{"compound": "SrMg2Zn2 intermetallic", "space_group": "C2/m", "method": "GGA-PBEsol", "bulk resistivity at room temperature [μΩ-cm]": 17.6}
{"compound": "ordered Hf0.75Ti0.25RhP", "space_group": "P-43m", "method": "HSE", "mean atomic volume [Å³ per atom]": 16.8}
{"compound": "ScTa3Ag4 intermetallic", "space_group": "I4mm", "method": "r²SCAN", "average DOS within approximately ±0.2 eV of the Fermi level [states/eV per atom]": 0.568}
{"compound": "magnesium zinc telluride (MgZn5Te6)", "space_group": "P3m1", "method": "DD-r2SCANH", "calculated E_gap [eV]": 2.60}
{"compound": "manganese gallium germanide (MnGaGe)", "space_group": "P4/nmm", "system": "-2.4% uniaxial strain along [100]", "method": "GGA-PBEsol", "lowest Γ-point phonon frequency excluding acoustic modes (imaginary reported as negative) [1/cm]": 90.80}
{"compound": "EuAg3Ga", "space_group": "I4mm", "method": "r²SCAN", "magnetization M [μ_B/atom]": 1.45}
{"compound": "La2Si2Te", "space_group": "R-3m", "method": "r²SCAN", "formation energy [eV per atom]": -1.21}
{"compound": "ScCuNiSn intermetallic", "space_group": "F-43m", "method": "GGA-PBEsol", "bulk resistivity at room temperature [μΩ-cm]": 25.8}
{"compound": "strontium calcium lead telluride (Sr2CaPbTe4)", "space_group": "P2/m", "system": "+0.5% uniaxial strain along [001]", "method": "r²SCAN", "total (electronic + ionic) dielectric constant": 17.5}
{"compound": "MoInO4", "space_group": "I41md", "method": "HSE", "formation energy [eV per atom]": -1.71}
{"compound": "ordered TiAsTe0.25Se0.75", "space_group": "C2", "method": "r²SCAN", "crystal density [g/cm^3]": 6.362, "average nearest-neighbor distance [Å]": 2.600, "lattice parameter a [Å]": 6.220, "lattice constant b [Å]": 12.38, "lattice parameter c [Å]": 6.222, "angle between the a and c axes of the conventional cell [degrees]": 111.2}
{"compound": "platinum copper sulfide (PtCuS2)", "space_group": "Pmna", "method": "GGA-PBEsol", "Debye temperature (elastic) [K]": 217.6}